According to r2SCAN on PBEsol geometries, randomly placed Al vacancies in Ni3Al [Pm-3m] (5.8 per 100 lattice sites, or 23% of the Al sites, begun with parallel moments) (remark: any ferromagnetism of this host is weak, and may not be real; this functional tends to overestimate metals' moments) has an average local moment magnitude of 0.35 μ_B and a maximum absolute atomic magnetic moment of 0.79 μ_B.

According to PBEsol, a random distribution of cobalt vacancies in orthorhombic dicobalt silicide (Co₂Si) [No. 62] (defect site fraction 3.1/100 overall, 5% on Co sites, spin-polarized with FM initial guess) (remark: any ferromagnetism of this host is weak, and may not be real) has an average local moment magnitude of 0.12 μ_B and a maximum absolute atomic magnetic moment of 0.49 μ_B.

At the r2SCAN on PBEsol geometries level, randomly placed Ni atoms on Al sites in Ni5Al3 [Cmmm] (6.2 per 100 lattice sites, or 17% of the Al sites, begun with parallel moments) (remark: this functional tends to overestimate metals' moments) shows an average local moment magnitude of 0.05 μ_B and a maximum absolute atomic magnetic moment of 0.81 μ_B.

At the LDA on PBEsol geometries level, atomic site-swapping disorder in tetragonal moly disilicide (MoSi₂) [No. 139] (LRO parameter η = 0.90 (η = 1 perfectly ordered, η = 0 random), spins initialized parallel) (remark: relaxed without spin) shows an average local moment magnitude of 0.00 μ_B and a maximum absolute atomic magnetic moment of 0.00 μ_B.

According to LDA on PBEsol geometries, antisite disorder in CoAl [Pm-3m] (long-range order parameter 0.91, where 1 is ordered and 0 random, begun with parallel moments) (remark: from only two cells; a cell was relaxed with other moments than it ended with) has an average local moment magnitude of 0.06 μ_B and a maximum absolute atomic magnetic moment of 1.46 μ_B.

According to LDA on PBEsol geometries, N atoms randomly occupying interstitial sites in cubic cobalt monosilicide (CoSi) [No. 198] (6.2 per 100 host sites, ferromagnetic initial configuration) has an average local moment magnitude of 0.00 μ_B and a maximum absolute atomic magnetic moment of 0.00 μ_B.